DFT results

Calculations on FeGeOS (P212121) with PBEsol yield a magnetic moment of 0.32 μB/atom.

With HSE06, we obtain for the (11-20) surface of BaPdO3 (P63mc) (11.3 Å film) an electron affinity of 2.95 eV.

Calculations on a substitutional K impurity at the La site (KLa) in La2Zn3GaGe4 (C222, #21) (sublattice concentration 1/6) with MACE-MPA-0 (machine-learned potential) yield a substitution energy of 1.40 eV.

Calculations on Ag8Cu(100) surface (P-1, #2) (9.4 Å thick film) with SevenNet-0 (machine-learned potential) yield a surface energy of 0.90 J/m2.

With vdW-DF-cx, we obtain for Sr2Ir2Si (C2/c) (remark: doubtful: it includes the strain energy of another functional's geometry) a formation energy of -0.59 eV/atom.

Calculations on the (0001) surface of Sc4Ir3 (R-3m) (7.3 Å film) with r2SCAN+SOC yield a work function of 2.82 eV.

Calculations on BaMg6Ag3Au (P-6m2) with r2SCAN+D4 yield a density of states within about 0.4 eV of the Fermi level of 0.505 states/eV per atom.

Calculations on Cs4Tl2Rh2BrCl11 (P4mm, #99) (distant dopant pair) with TM (remark: doubtful: it includes the strain energy of another functional's geometry) yield an interaction energy of the pair (negative for attraction) of 0.053 eV.